Simulation summary

* EtOH adsorbed on 4H-SiC(0001), with one H on each top Si atom, molecularly adsorbed at 1.02 per nm²: r2SCAN+rVV10 shortest intermolecular-type (nonbonded) H···H distance, adsorbed species to surface 2.05 Å